Simulation summary

Compound & Symmetry & Case & Theory & Result \\
\hline
tetragonal ordered Mg$_{0.2}$Zn$_{0.8}$O & I-4m2 & (100) biaxial strain, ε = -4.5% & rigid-ion Morse (force field) & ΔE vs. the undeformed cell 28.80 meV atom⁻¹; average in-plane normal stress (+ tensile, − compressive) -8.132 GPa \\
ordered Zr$_{0.5}$Ti$_{0.5}$SnSe$_{4}$ & - & sheet & GGA-PBEsol & computed smallest direct gap 0.498 eV \\
P$_{2}$SeS$_{2}$ & - & sheet & HSE & E$_{vac}$ − E$_{VBM}$ 6.5 eV \\
orthorhombic ordered Si$_{0.5}$Ge$_{0.5}$ & Imm2 & (100) biaxial strain, ε = -1.5% & GGA-PBEsol & longest Ge–neighbour distance in the first coordination sphere 2.435 angstrom; strain perpendicular to the (100) plane 0.818 % \\